Relaxed structures from a DFT study of these cases:
- an O vacancy with added H near the interface of monoclinic HfO2(001) on amorphous SiO2
- an O vacancy near the interface of monoclinic HfO2(001) on amorphous SiO2

They can include metastable forms and reference structures, such as a clean host or a free molecule. Learned potentials proposed many of the starting structures, and made any amorphous part.

A periodic cell (HHf50O177Si39, charge +3), relaxed in r2SCAN:
267
Lattice="11.4649 0 0 0.1224 11.5557 0 0 0 26.6217" pbc="T T T"
O 0.529 4.082 0.034
O 10.475 1.84 0.085
O 2.882 8.648 0.067
O 7.942 8.855 0.114
O 3.435 11.323 0.088
O 1.186 6.736 0.208
O 6.111 4.168 0.293
O 2.772 2.297 0.504
O 9.645 5.292 0.547
O 0.588 9.309 0.491
O 7.441 0.269 0.599
Hf 5.673 11.405 0.638
O 5.486 7.028 0.709
Hf 3.576 6.791 0.884
Hf 9.996 9.02 0.952
Hf 0.768 2.24 1.19
Hf 7.732 4.506 1.21
Hf 9.113 0.793 1.369
Hf 4.692 3.196 1.356
Hf 2.392 10.098 1.521
Hf 0.128 5.589 1.558
Hf 6.824 8.009 1.66
O 1.175 0.315 1.773
O 8.28 2.698 1.799
O 3.598 4.929 1.758
O 5.852 9.749 1.901
O 10.631 7.364 2.012
O 5.455 1.466 2.364
O 10.115 10.703 2.4
O 0.901 3.778 2.531
O 7.739 6.175 2.46
O 3.271 8.358 2.558
O 10.8 1.758 2.729
O 8.606 8.676 2.737
O 6.28 4.044 2.813
O 3.829 10.969 2.784
O 1.632 6.273 2.856
O 3.513 2.856 3.217
O 10.315 5.12 3.236
O 8.109 0.554 3.27
O 1.222 9.734 3.262
O 5.851 7.575 3.47
Hf 0.196 0 3.619
Hf 7.118 2.297 3.641
Hf 2.614 4.629 3.67
Hf 9.491 6.969 3.689
Hf 4.815 9.352 3.723
Hf 3.958 1.06 3.998
Hf 10.85 3.359 4.115
Hf 6.307 5.704 4.142
Hf 1.754 7.942 4.102
Hf 8.65 10.313 4.076
O 1.918 0.787 4.417
O 8.841 3.038 4.499
O 4.312 5.386 4.504
O 6.643 9.994 4.499
O 11.211 7.563 4.585
O 5.844 1.314 5.035
O 1.289 3.637 5.101
O 8.201 5.927 5.125
O 10.526 10.542 5.054
O 3.624 8.251 5.164
O 11.123 1.46 5.337
O 6.578 3.789 5.376
O 2.051 6.081 5.44
O 8.933 8.386 5.411
O 4.355 10.726 5.353
O 3.572 2.074 5.897
O 1.345 8.995 5.923
O 8.263 11.33 5.926
O 10.487 4.393 5.957
O 5.948 6.655 6.047
Hf 1.574 1.739 6.252
Hf 8.476 4.064 6.284
Hf 10.844 8.638 6.322
Hf 6.267 10.975 6.277
Hf 3.922 6.379 6.357
Hf 9.896 0.407 6.678
Hf 5.289 2.768 6.672
Hf 0.772 5.054 6.75
Hf 3.089 9.666 6.723
Hf 7.689 7.359 6.781
O 8.96 2.232 7.136
O 2.124 11.458 7.066
O 4.388 4.578 7.188
O 6.779 9.174 7.217
O 11.303 6.859 7.253
O 6.186 1.085 7.663
O 1.648 3.371 7.727
O 10.845 10.29 7.664
O 8.565 5.657 7.784
O 3.993 7.978 7.789
O 4.773 10.533 7.927
O 0.077 1.298 7.95
O 7 3.642 7.964
O 2.423 5.939 8.07
O 9.337 8.187 8.108
O 4.246 2.462 8.532
O 1.974 9.301 8.52
O 8.741 0.036 8.56
O 11.116 4.693 8.628
O 6.614 7.009 8.702
Hf 7.896 1.873 8.831
Hf 5.635 8.804 8.938
Hf 1.044 11.109 8.862
Hf 3.317 4.24 8.977
Hf 10.263 6.498 9.012
Hf 4.623 0.63 9.236
Hf 0.185 2.882 9.345
Hf 7.071 5.166 9.336
Hf 2.464 7.567 9.439
Hf 9.325 9.819 9.382
O 2.671 0.256 9.683
O 9.635 2.409 9.856
O 5.124 4.895 9.955
O 0.486 7.138 9.96
O 7.36 9.362 9.997
O 11.182 10.112 10.226
O 6.558 0.825 10.25
O 2.021 3.173 10.32
O 4.385 7.754 10.421
O 0.433 0.976 10.546
O 7.344 3.277 10.497
O 8.877 5.399 10.486
O 5.069 10.275 10.478
O 2.811 5.615 10.661
O 9.638 7.88 10.865
O 4.324 1.646 11.063
O 2.07 8.894 11.132
O 8.908 10.88 11.247
O 11.248 3.874 11.26
Hf 6.927 10.759 11.437
Hf 2.3 1.205 11.532
Hf 9.26 3.493 11.56
Hf 4.675 5.985 11.678
Hf 6.088 2.33 11.792
O 6.672 6.37 11.796
Hf 0.134 8.275 11.765
Hf 10.736 11.518 11.848
Hf 3.811 9.48 11.902
Hf 1.58 4.571 12.038
Hf 8.642 6.676 12.17
O 3.14 11.202 12.416
O 4.983 3.863 12.591
O 1.433 6.921 12.631
O 7.168 0.792 12.837
O 9.614 1.675 12.786
O 10.982 9.837 12.756
O 2.535 2.873 12.851
O 7.632 3.163 13.035
O 9.393 4.952 13.049
O 3.985 7.758 13.039
O 0.721 0.632 13.09
O 5.625 10.43 13.058
O 3.272 5.436 13.281
O 10.448 7.067 13.307
O 4.77 1.54 13.625
Si 3.973 3.026 13.606
Si 2.697 6.917 13.642
Si 8.222 1.779 13.659
O 0.505 4.759 13.681
Si 10.634 5.55 13.996
Si 5.234 11.54 14.228
O 7.927 7.078 14.314
O 1.634 9.808 14.253
H 7.039 6.705 14.412
Si 0.928 11.308 14.447
O 3.795 3.464 15.097
O 2.308 7.416 15.127
O 4.058 10.865 15.066
O 10.896 11.106 15.085
O 8.201 1.736 15.268
O 6.229 0.225 15.35
O 9.04 9.178 15.405
O 1.711 0.468 15.592
O 10.32 5.293 15.551
Si 1.637 8.83 15.575
Si 8.307 7.808 15.826
O 11.55 8.698 15.985
Si 10.403 9.854 16.001
Si 6.889 1.398 16.243
Si 3.023 11.137 16.278
O 5.967 2.736 16.373
O 6.834 7.905 16.416
Si 4.581 3.593 16.501
O 4.789 5.184 16.695
O 2.46 9.661 16.704
O 9.155 6.99 16.919
Si 10.306 5.844 17.087
O 3.553 0.4 17.486
O 0.258 6.502 17.471
O 10.127 10.353 17.481
O 3.554 3.037 17.594
O 4.623 7.719 17.613
O 7.191 0.814 17.708
Si 6.11 8.351 17.806
O 6.35 9.933 17.842
Si 4.261 6.153 17.902
O 2.692 5.999 18.139
O 9.999 4.754 18.261
Si 3.118 1.701 18.383
O 1.535 1.627 18.649
Si 1.255 6.376 18.748
Si 7.026 11.112 18.735
Si 10.047 10.612 19.075
O 5.097 5.644 19.181
O 6.703 7.717 19.178
O 10.746 0.392 19.413
O 8.457 10.726 19.398
O 1.334 7.761 19.55
O 3.979 1.722 19.724
Si 10.744 4.405 19.712
O 0.679 5.22 19.711
Si 0.413 1.465 19.821
O 11.077 2.853 19.923
O 10.749 9.392 19.872
O 5.917 11.366 19.869
Si 6.208 6.433 20.046
O 7.466 5.486 20.335
O 1.817 10.148 20.437
Si 0.732 8.935 20.462
Si 4.819 0.774 20.72
O 9.85 4.846 20.983
O 1.192 1.019 21.188
O 5.478 6.81 21.449
O 5.865 1.688 21.527
Si 8.372 5.005 21.589
Si 2.19 11.246 21.589
O 3.798 11.543 21.587
O 5.249 4.182 21.946
O 0.546 8.477 22.01
O 7.773 3.582 22.147
Si 6.269 2.993 22.366
Si 5.041 5.683 22.531
O 8.322 6.163 22.746
O 1.684 10.61 23.015
O 3.542 5.802 23.059
Si 0.731 9.316 23.383
O 5.988 5.811 23.841
O 6.064 2.491 23.905
O 10.758 9.775 23.948
Si 7.381 6.573 24.017
O 10.129 0.681 24.308
O 1.684 4.705 24.336
O 7.114 8.14 24.272
O 11.233 2.976 24.393
Si 3.206 5.168 24.517
O 8.265 10.408 24.494
O 3.526 1.416 24.573
O 1.327 8.383 24.569
O 10.675 5.485 24.754
Si 9.8 10.751 24.783
Si 4.798 2.428 24.881
O 4.107 3.877 24.929
Si 0.317 4.355 25.039
Si 11.08 1.605 25.181
Si 7.269 9.401 25.284
O 8.105 5.998 25.366
O 1.114 1.074 25.676
O 3.454 6.223 25.665
O 5.929 10.176 25.715
Si 9.664 6.195 25.785
Si 2.751 1.091 25.959
O 10.126 7.705 26.016
Si 1.381 8.212 26.165
O 5.201 1.824 26.361
O 9.966 10.766 26.412

A periodic cell (HHf50O177Si39, charge +1), relaxed in r2SCAN:
267
Lattice="11.4649 0 0 0.1224 11.5557 0 0 0 26.6217" pbc="T T T"
O 0.524 4.09 0.044
O 10.485 1.843 0.095
O 2.873 8.654 0.078
O 7.931 8.853 0.108
O 3.442 11.332 0.086
O 1.164 6.745 0.196
O 6.136 4.176 0.296
O 2.772 2.308 0.503
O 9.641 5.306 0.532
O 0.582 9.323 0.5
O 7.444 0.265 0.613
O 5.455 7.03 0.74
Hf 5.671 11.415 0.676
Hf 3.546 6.796 0.936
Hf 9.99 9.03 0.966
Hf 0.773 2.246 1.211
Hf 7.747 4.505 1.229
Hf 9.115 0.799 1.39
Hf 4.713 3.204 1.376
Hf 2.398 10.109 1.537
Hf 0.128 5.596 1.573
Hf 6.818 8.003 1.67
O 1.185 0.326 1.771
O 8.297 2.7 1.801
O 3.604 4.917 1.751
O 5.852 9.745 1.892
O 10.627 7.368 1.999
O 5.464 1.462 2.359
O 10.123 10.704 2.394
O 0.907 3.785 2.537
O 7.742 6.178 2.457
O 3.283 8.368 2.56
O 10.807 1.761 2.735
O 8.608 8.683 2.721
O 6.288 4.037 2.818
O 1.667 6.286 2.823
O 3.848 10.977 2.778
O 3.53 2.863 3.222
O 10.323 5.13 3.231
O 8.13 0.569 3.279
O 1.237 9.746 3.263
O 5.875 7.588 3.488
Hf 0.206 0.013 3.642
Hf 7.133 2.305 3.674
Hf 2.616 4.632 3.687
Hf 9.491 6.983 3.7
Hf 4.83 9.362 3.741
Hf 3.967 1.067 4.017
Hf 10.854 3.367 4.141
Hf 1.768 7.948 4.118
Hf 8.661 10.316 4.088
Hf 6.314 5.702 4.162
O 1.929 0.793 4.411
O 8.848 3.052 4.498
O 4.318 5.396 4.482
O 6.65 10.031 4.466
O 11.223 7.574 4.562
O 5.855 1.325 5.027
O 10.541 10.56 5.043
O 1.303 3.646 5.099
O 8.214 5.94 5.113
O 3.642 8.258 5.157
O 11.142 1.48 5.338
O 6.592 3.791 5.386
O 2.059 6.088 5.419
O 8.943 8.398 5.374
O 4.369 10.733 5.356
O 3.585 2.066 5.896
O 1.36 8.995 5.916
O 8.276 11.316 5.927
O 10.494 4.396 5.957
O 5.952 6.615 6.051
Hf 1.586 1.747 6.277
Hf 8.476 4.066 6.33
Hf 10.848 8.64 6.327
Hf 6.278 10.971 6.294
Hf 3.926 6.365 6.372
Hf 9.899 0.435 6.699
Hf 5.305 2.756 6.703
Hf 3.105 9.662 6.738
Hf 0.776 5.064 6.768
Hf 7.697 7.359 6.78
O 8.965 2.252 7.129
O 6.735 9.146 7.135
O 2.143 11.462 7.054
O 4.362 4.545 7.152
O 11.319 6.865 7.224
O 6.202 1.064 7.644
O 10.873 10.297 7.642
O 1.648 3.365 7.718
O 8.573 5.663 7.768
O 4.002 7.967 7.769
O 0.093 1.304 7.955
O 7.006 3.643 7.998
O 9.356 8.207 8.03
O 4.783 10.522 7.953
O 2.438 5.926 8.053
O 8.81 0.096 8.532
O 4.258 2.43 8.538
O 1.993 9.301 8.506
O 11.141 4.713 8.619
O 6.653 7.033 8.684
Hf 7.901 1.897 8.899
Hf 1.089 11.124 8.87
Hf 3.311 4.209 8.976
Hf 10.247 6.519 9.023
Hf 5.66 8.808 8.951
Hf 4.714 0.608 9.286
Hf 9.376 9.855 9.335
Hf 0.151 2.901 9.375
Hf 7.083 5.205 9.413
Hf 2.488 7.562 9.438
O 2.713 0.222 9.696
O 7.411 9.464 9.798
O 9.623 2.458 9.885
O 5.085 4.906 9.873
O 0.513 7.13 9.926
O 6.591 0.886 10.217
O 11.246 10.13 10.202
O 2.007 3.174 10.32
O 8.936 5.456 10.425
O 4.403 7.727 10.389
O 0.458 0.994 10.543
O 7.334 3.329 10.559
O 5.183 10.213 10.55
O 2.803 5.6 10.659
O 9.677 7.955 10.713
O 4.317 1.627 11.075
O 2.113 8.866 11.114
O 8.956 10.913 11.172
O 11.228 3.894 11.267
Hf 2.322 1.187 11.534
Hf 9.195 3.635 11.606
Hf 4.687 5.922 11.638
O 6.702 6.185 11.558
Hf 0.151 8.293 11.706
Hf 7.111 10.317 11.666
Hf 6.141 2.154 11.794
Hf 10.749 11.55 11.825
Hf 3.867 9.46 11.91
Hf 1.552 4.571 12.045
Hf 8.477 7.074 12.128
O 3.104 11.158 12.403
O 5.013 3.838 12.504
O 1.429 6.923 12.619
O 11.026 9.859 12.719
O 9.65 1.666 12.795
O 7.235 0.627 12.888
O 2.541 2.87 12.856
O 4 7.709 13.016
O 0.721 0.647 13.119
O 7.61 3.05 13.066
O 9.257 5.008 13.103
O 5.543 10.414 13.133
O 10.404 7.123 13.165
O 3.255 5.398 13.279
Si 4.011 3.051 13.543
O 4.798 1.546 13.607
O 0.418 4.809 13.645
Si 2.703 6.894 13.612
Si 8.259 1.679 13.654
Si 10.542 5.626 13.914
O 1.62 9.811 14.264
Si 5.196 11.552 14.25
O 7.971 6.912 14.427
Si 0.872 11.29 14.446
H 7.638 6.014 14.565
O 3.89 3.488 15.05
O 2.314 7.404 15.104
O 3.978 10.962 15.098
O 10.827 11.053 15.057
O 8.226 1.669 15.281
O 6.166 0.237 15.406
O 8.986 9.105 15.419
O 10.316 5.447 15.517
Si 1.617 8.802 15.55
O 1.584 0.431 15.668
Si 8.236 7.749 15.862
O 11.521 8.649 15.939
Si 10.359 9.791 15.964
Si 6.906 1.393 16.242
Si 2.935 11.126 16.306
O 6.023 2.762 16.404
O 6.77 7.916 16.449
Si 4.618 3.592 16.475
O 4.793 5.181 16.732
O 2.423 9.621 16.706
O 9.056 6.967 17.02
Si 10.27 5.88 17.077
O 3.561 3 17.528
O 0.196 6.557 17.527
O 10.113 10.284 17.46
O 3.449 0.35 17.555
O 4.565 7.726 17.648
O 7.203 0.814 17.721
Si 6.052 8.367 17.824
Si 4.22 6.152 17.909
O 6.298 9.949 17.875
O 2.645 5.977 18.116
O 9.999 4.723 18.211
Si 3.092 1.713 18.372
O 1.51 1.726 18.662
Si 7.021 11.119 18.738
Si 1.225 6.363 18.76
Si 10.044 10.583 19.04
O 5.02 5.665 19.223
O 6.642 7.739 19.204
O 10.755 0.368 19.35
O 8.457 10.709 19.389
O 1.341 7.719 19.607
O 3.969 1.753 19.708
Si 10.705 4.388 19.677
O 0.658 5.176 19.697
Si 0.377 1.471 19.799
O 10.993 2.83 19.935
O 10.752 9.38 19.867
O 5.931 11.403 19.888
Si 6.151 6.451 20.06
O 7.408 5.494 20.323
O 1.815 10.135 20.434
Si 0.728 8.923 20.472
Si 4.803 0.806 20.708
O 9.806 4.87 20.933
O 1.155 1.008 21.164
O 5.829 1.724 21.535
O 5.451 6.835 21.477
O 3.654 0.011 21.564
Si 8.338 5.029 21.564
Si 2.173 11.251 21.572
O 5.224 4.209 21.97
O 0.534 8.487 22.024
O 7.751 3.607 22.139
Si 6.249 3.02 22.378
Si 5.024 5.709 22.562
O 8.301 6.195 22.712
O 1.678 10.624 23.005
O 3.53 5.834 23.096
Si 0.723 9.335 23.392
O 6.066 2.509 23.913
O 5.992 5.833 23.853
O 10.748 9.799 23.938
Si 7.383 6.606 24.005
O 10.124 0.698 24.316
O 1.69 4.692 24.349
O 7.104 8.17 24.259
O 11.227 2.986 24.405
O 8.26 10.424 24.494
O 3.532 1.437 24.579
Si 3.201 5.182 24.552
O 1.324 8.411 24.577
O 10.688 5.502 24.751
Si 9.792 10.766 24.791
Si 4.804 2.444 24.899
O 4.122 3.897 24.933
Si 0.316 4.362 25.055
Si 11.084 1.611 25.194
O 8.123 6.026 25.332
Si 7.259 9.421 25.293
O 1.12 1.072 25.66
O 3.438 6.233 25.699
O 5.925 10.201 25.718
Si 9.674 6.219 25.779
Si 2.754 1.101 25.966
O 10.128 7.73 26
Si 1.372 8.226 26.178
O 5.21 1.839 26.369
O 9.964 10.772 26.412

A periodic cell (Hf50O177Si39, charge +2), relaxed in r2SCAN:
266
Lattice="11.4649 0 0 0.1224 11.5557 0 0 0 26.6217" pbc="T T T"
O 0.532 4.091 0.045
O 10.477 1.849 0.1
O 2.882 8.656 0.081
O 7.941 8.854 0.118
O 3.439 11.333 0.097
O 1.184 6.744 0.213
O 6.13 4.176 0.309
O 2.774 2.307 0.516
O 9.634 5.302 0.536
O 0.587 9.315 0.507
O 7.443 0.274 0.609
O 5.48 7.036 0.719
Hf 5.674 11.412 0.656
Hf 3.571 6.796 0.901
Hf 9.995 9.022 0.965
Hf 0.77 2.244 1.208
Hf 7.745 4.503 1.235
Hf 9.116 0.793 1.387
Hf 4.702 3.202 1.371
Hf 2.394 10.105 1.538
Hf 0.126 5.593 1.568
Hf 6.823 8.01 1.672
O 1.177 0.32 1.782
O 8.29 2.696 1.818
O 3.603 4.93 1.762
O 5.857 9.753 1.909
O 10.626 7.364 2.017
O 5.457 1.465 2.369
O 10.118 10.701 2.409
O 0.899 3.782 2.541
O 7.739 6.177 2.472
O 3.274 8.36 2.566
O 10.801 1.757 2.742
O 8.607 8.676 2.746
O 6.285 4.039 2.83
O 3.836 10.971 2.791
O 1.635 6.276 2.855
O 3.519 2.861 3.226
O 10.308 5.118 3.236
O 8.111 0.552 3.28
O 1.228 9.739 3.274
O 5.853 7.577 3.477
Hf 0.197 0.004 3.639
Hf 7.126 2.297 3.666
Hf 2.611 4.631 3.684
Hf 9.489 6.971 3.708
Hf 4.819 9.354 3.737
Hf 3.961 1.064 4.013
Hf 10.846 3.36 4.136
Hf 1.756 7.941 4.115
Hf 8.654 10.311 4.093
Hf 6.308 5.705 4.16
O 1.923 0.79 4.42
O 8.84 3.035 4.519
O 4.313 5.39 4.503
O 6.647 9.992 4.507
O 11.213 7.56 4.588
O 5.85 1.315 5.044
O 1.289 3.638 5.105
O 8.205 5.927 5.137
O 10.529 10.545 5.06
O 3.627 8.253 5.168
O 11.127 1.46 5.347
O 6.583 3.791 5.393
O 2.052 6.081 5.44
O 8.939 8.384 5.423
O 4.361 10.726 5.36
O 3.579 2.068 5.903
O 1.347 8.984 5.932
O 8.265 11.33 5.933
O 10.484 4.391 5.968
O 5.947 6.654 6.05
Hf 1.578 1.737 6.267
Hf 8.47 4.064 6.324
Hf 10.846 8.62 6.347
Hf 6.271 10.97 6.294
Hf 3.92 6.373 6.369
Hf 9.899 0.401 6.697
Hf 5.299 2.764 6.694
Hf 3.091 9.662 6.736
Hf 0.767 5.056 6.768
Hf 7.691 7.35 6.802
O 2.125 11.452 7.066
O 8.968 2.23 7.15
O 4.38 4.565 7.174
O 6.787 9.174 7.224
O 11.297 6.85 7.262
O 6.194 1.074 7.674
O 1.645 3.36 7.723
O 10.851 10.279 7.665
O 8.565 5.659 7.801
O 3.996 7.972 7.792
O 4.775 10.525 7.932
O 0.08 1.287 7.957
O 7.008 3.641 7.995
O 2.425 5.934 8.067
O 9.34 8.177 8.127
O 4.242 2.445 8.529
O 1.979 9.294 8.525
O 8.749 0.029 8.568
O 11.133 4.69 8.636
O 6.611 7.01 8.691
Hf 7.904 1.878 8.855
Hf 5.637 8.799 8.949
Hf 1.046 11.101 8.874
Hf 3.32 4.228 8.975
Hf 10.245 6.483 9.062
Hf 4.633 0.621 9.249
Hf 0.184 2.875 9.357
Hf 7.086 5.201 9.421
Hf 9.328 9.807 9.402
Hf 2.468 7.559 9.455
O 2.679 0.245 9.681
O 9.644 2.397 9.874
O 5.111 4.853 9.931
O 0.492 7.128 9.961
O 7.361 9.349 10.008
O 11.185 10.111 10.222
O 6.571 0.806 10.261
O 2.031 3.161 10.312
O 4.399 7.742 10.421
O 0.443 0.964 10.547
O 7.351 3.261 10.514
O 8.947 5.354 10.465
O 5.074 10.265 10.486
O 2.838 5.601 10.645
O 9.634 7.868 10.897
O 4.337 1.633 11.064
O 2.079 8.881 11.136
O 11.265 3.856 11.265
O 8.914 10.871 11.255
Hf 2.309 1.194 11.534
Hf 6.936 10.741 11.456
Hf 9.266 3.526 11.567
O 6.717 6.218 11.566
Hf 4.698 5.947 11.661
Hf 6.108 2.307 11.805
Hf 0.127 8.235 11.78
Hf 3.817 9.463 11.91
Hf 10.742 11.511 11.855
Hf 1.597 4.563 12.031
Hf 8.603 6.711 12.307
O 3.15 11.19 12.414
O 5.002 3.841 12.586
O 1.489 6.862 12.573
O 10.994 9.825 12.748
O 9.63 1.658 12.801
O 2.552 2.859 12.84
O 7.181 0.774 12.852
O 7.648 3.147 13.041
O 4.007 7.734 13.032
O 0.738 0.633 13.082
O 9.401 4.952 13.092
O 5.624 10.421 13.063
O 3.305 5.404 13.283
O 10.573 7.019 13.264
O 4.772 1.523 13.628
Si 3.983 3.016 13.6
Si 2.722 6.886 13.622
Si 8.241 1.766 13.667
O 0.537 4.698 13.674
Si 10.688 5.527 13.993
O 8.019 7.321 14.094
O 1.636 9.809 14.23
Si 5.227 11.522 14.235
Si 0.929 11.308 14.438
O 3.798 3.442 15.093
O 2.271 7.399 15.087
O 4.056 10.833 15.071
O 10.894 11.128 15.064
O 8.195 1.724 15.279
O 6.216 0.214 15.36
Si 1.596 8.812 15.536
O 8.961 9.308 15.487
O 1.717 0.455 15.588
O 10.434 5.29 15.557
Si 8.232 7.851 15.625
O 11.499 8.7 15.906
Si 10.379 9.886 15.995
Si 6.883 1.383 16.248
O 6.781 7.936 16.302
Si 3.007 11.095 16.272
O 5.954 2.715 16.396
Si 4.564 3.568 16.505
O 4.752 5.154 16.716
O 9.072 6.99 16.736
O 2.416 9.626 16.683
Si 10.251 5.92 17.045
O 3.53 0.343 17.497
O 0.149 6.645 17.527
O 10.261 10.411 17.494
O 3.518 2.99 17.572
O 4.599 7.708 17.57
O 7.185 0.789 17.711
Si 6.104 8.32 17.716
O 6.319 9.907 17.844
Si 4.201 6.159 17.878
O 2.616 6.035 18.061
O 9.961 4.812 18.223
Si 3.098 1.657 18.371
O 1.517 1.581 18.654
Si 1.21 6.433 18.733
Si 7.019 11.074 18.722
O 6.694 7.654 19.087
Si 10.063 10.614 19.079
O 4.984 5.662 19.199
O 8.461 10.676 19.356
O 10.706 0.407 19.505
O 1.374 7.781 19.587
O 3.978 1.695 19.701
Si 10.713 4.437 19.658
O 0.644 5.258 19.682
Si 0.395 1.483 19.832
O 11.075 2.887 19.867
O 10.757 9.39 19.884
O 5.936 11.351 19.883
Si 6.162 6.421 20.002
O 7.401 5.446 20.299
Si 0.743 8.957 20.477
O 1.808 10.189 20.451
Si 4.825 0.768 20.709
O 9.812 4.852 20.936
O 1.192 1.066 21.205
O 5.478 6.822 21.428
O 5.857 1.705 21.509
Si 8.337 5.011 21.547
O 3.676 0.006 21.597
Si 2.186 11.287 21.6
O 5.231 4.194 21.954
O 0.561 8.503 22.028
O 7.757 3.595 22.144
Si 6.255 3.002 22.36
Si 5.038 5.705 22.519
O 8.3 6.189 22.688
O 1.682 10.647 23.029
O 3.544 5.825 23.066
Si 0.738 9.346 23.397
O 5.99 5.839 23.825
O 6.055 2.488 23.896
Si 7.388 6.597 23.982
O 10.761 9.795 23.959
O 10.126 0.697 24.326
O 1.701 4.699 24.347
O 7.121 8.162 24.259
O 11.237 2.987 24.408
Si 3.218 5.182 24.524
O 8.267 10.423 24.507
O 3.522 1.435 24.584
O 1.334 8.411 24.582
O 10.699 5.503 24.758
Si 9.8 10.765 24.799
Si 4.801 2.439 24.888
O 4.128 3.896 24.933
Si 0.329 4.364 25.051
Si 11.082 1.617 25.197
O 8.126 6.014 25.315
Si 7.27 9.409 25.291
O 1.115 1.081 25.687
O 3.454 6.237 25.675
O 5.931 10.183 25.725
Si 9.67 6.208 25.775
Si 2.753 1.102 25.973
O 10.131 7.716 26.018
Si 1.382 8.223 26.178
O 5.207 1.836 26.367
O 9.968 10.773 26.426
